Calculated properties

With r²SCAN, we obtain for oxygen interstitial in an asymmetric Σ27 CSL boundary of fcc iridium, misorientation angle 35.4°, boundary planes (1 -4 1)/(-11 -4 5) (position 1 in the MLIP stability order of 123 sites (most stable = 1), coverage of 1.06 solute atoms per nm²) (remark: not checked against measurements) a solute segregation energy with respect to the most stable solute site in bulk Ir (negative for attraction) of -2.78 eV.